At the HSE03 level, LiOH (R3m, no. 160) (uniaxially strained by -1.5% along [0001]) shows a calculated energy band gap of 6.48 eV. At the GGA-PBEsol level, VLi₂Se₂ (Fmm2, no. 42) shows an electronic DOS in a window of about ±0.4 eV centered on the Fermi energy of 0.529 states/eV per atom, a spin polarisation in the vicinity of the Fermi level of 73.69 %, a maximum local spin moment of 2.514 μB and an E − E(P4̄m2 order, 67% unlike pairs) of 37.37 meV per atom. According to rev-vdW-DF2, Ge₄Se₃Te (Pm, no. 6) ((001) in-plane biaxial strain of -1.2%) (remark: doubtful: the gap is so narrow that the bands may be inverted) has a mh* (harmonic average over directions) of 0.258 m_e. According to PET-OMAD-S (machine-learned potential), HgCdSSe (P3m1, no. 156) has an elastic modulus C44 of 12.00 GPa, a νH of 0.379, a vL (polycrystal) of 3.344 km/s, a transverse elastic wave velocity in the polycrystal of 1.477 km/s and a Debye temperature from elastic wave velocities of 166.1 K. According to PET-OMat-S (machine-learned potential), TaTiSi₄ (Pm, no. 6) has an atomic volume of 14.7 Å^3/atom. At the GGA-PBE level, Bi₄AsO₄Br (C2/m, no. 12) (pressure: 1 GPa) shows a calculated energy band gap of 0.00 eV. At the PET-MAD-S 1.6 (machine-learned potential) level, GaBO2S (Ima2) shows an atomic volume of 13.4 Å^3/atom. At the DFT-LDA level, TiHf₂S₃Se₃ (Cm, no. 8) ((001) in-plane biaxial strain of +1.5%) (remark: doubtful: the gap is so narrow that the bands may be crossed or inverted) shows a calculated energy band gap of 0.12 eV.